Calculations on BaYCuSe3 (barium yttrium copper selenide) (#63) with r2SCAN's harmonic phonons, and in part a learned potential's expansion of a structure that it relaxed and DFT didn't yield a zero-point renormalization of the band gap (r2SCAN phonons) of -78 meV, an Eg(300 K) − Eg(static) with r2SCAN phonons of -118 meV and a band gap temperature coefficient near 300 K (r2SCAN phonons) of -0.207 meV/K. Calculations on AgScS2 (silver scandium sulfide) (#156) with r2SCAN's harmonic phonons, and in part a learned potential's expansion of a structure that it relaxed and DFT didn't yield a zero-point renormalization of the band gap (r2SCAN phonons) of -101 meV, an Eg(300 K) − Eg(static) with r2SCAN phonons of -156 meV and a band gap temperature coefficient near 300 K (r2SCAN phonons) of -0.300 meV/K. Calculations on monticellite (calcium magnesium orthosilicate) (#62) with r2SCAN's harmonic phonons, and in part a learned potential's expansion of a structure that it relaxed and DFT didn't yield a zero-point renormalization of the band gap (r2SCAN phonons) of -715 meV, an Eg(300 K) − Eg(static) with r2SCAN phonons of -860 meV and a band gap temperature coefficient near 300 K (r2SCAN phonons) of -0.959 meV/K.